crystal	case	functional	remark	result
elementary step CH₃CH(CH₃)OH* → CH₃CH(CH₂)OH* + H* on CO-covered Ru(0001) with 9.8 preadsorbed CO per nm²	lateral cell area: 1.02 nm²	optB88-vdW//rev-vdW-DF2	the same calculation in rev-vdW-DF2 missed its lab check on clean surfaces' barriers	transition-state energy relative to the adsorbed reactant 1.15 eV; coverage-induced shift of the transition-state energy from its clean-surface value, both relative to the gas phase 0.23 eV
the reaction cyclo[CH2CH2CH2CHCHCH]* → chd* + H* on Rh(100)	chd: 1,3-cyclohexadiene	r2SCAN+rVV10//rev-vdW-DF2	the same calculation in rev-vdW-DF2 missed its lab check	transition-state energy relative to the adsorbed reactant 0.25 eV
reaction AlH3(N(CH3)3)* → AlH2(N(CH3)3)* + H* on Mo(110) precovered with 2.3 acac per nm²	1.75 nm² cell, acac: acetylacetonate	RPBE//rev-vdW-DF2	it may split as it lands; the layer has a lower arrangement that the search missed	transition-state energy relative to the adsorbed reactant 0.08 eV